Compound & System & Theory & Remark & Result \\
\hline
a-InGaZnO$_4$ (6.9 OH/nm²) & surface Ga atom (bonded to 4 O, and to O of the adsorbate; 2.3 Å below the adsorbate-free surface's top heavy atom) beside the adsorbed product of the step O-GaEt2* + H2O → O-GaEt(OH)* + C2H6 (earlier: GaEt3 binds at O-H and loses Et as C2H6), adsorbate coverage of 0.86 per nm² & PBEsol ΔSCF on r2SCAN+rVV10 geometries & its lab check passed, but had no case like this; one small patch, and a learned potential made the glass; the surface is metastable, as it has a lower form; the product may have lower forms & gallium 2p3/2 core-electron binding energy shift (ΔCEBE) from the same level in the substrate 0.24 eV \\
bare GaAs(110) & surface Ga atom (bonded to 3 As, and to C of the adsorbate; 0.1 Å below the adsorbate-free surface's top heavy atom) beside reacted GaEt3 (split into C4H10Ga (on As) and C2H5 (on Ga)), coverage 0.74 per nm² & HSE06 ΔSCF on r2SCAN+rVV10 geometries & its lab check passed, but had no case like this; other products may be lower & gallium 2p3/2 core-electron binding energy shift (ΔCEBE) from the same level in the substrate -0.41 eV \\
hydroxyl-covered β-Ga$_2$O$_3$(010) slab with 5.8 terminal and 5.8 bridging OH per nm² of surface & Ga atom (in CH3Ga; bonded to C, and to 4 O of the surface) of the adsorbed product of the step O-H* + O-GaMe2* → (O)2GaMe* + CH4 (earlier: GaMe3 binds at O-H and loses Me as CH4), adsorbate coverage of 0.73 per nm² & PBEsol ΔSCF on r2SCAN+rVV10 geometries & not checked against measurements; the product may have lower forms & Ga 2p3/2 core-level shift with respect to Ga bound to 3 C in gaseous Ga(CH3)3 -1.13 eV \\
hydroxylated rutile SnO2(110), with 4.7 terminal OH and 4.7 bridging OH per nm² & Ga atom (in C2H6GaO; bonded to O and C, and to 2 O of the surface) of the adsorbed product of the step O-GaEt2* + H2O → O-GaEt(OH)* + C2H6 (earlier: GaEt3 binds at O-H and loses Et as C2H6), coverage 0.78 per nm² & r2SCAN ΔSCF on r2SCAN+rVV10 geometries & not checked against measurements; the product may have lower forms & Ga 2p3/2 XPS binding-energy shift referenced to Ga bonded to 3 C in gaseous Ga(C2H5)3 -0.06 eV; initial-state part of the Ga 2p3/2 shift (relative to Ga bonded to 3 C in gaseous GaEt3) 0.52 eV; final-state (screening) part of the Ga 2p3/2 shift (relative to Ga bonded to 3 C in gaseous GaEt3) -0.58 eV \\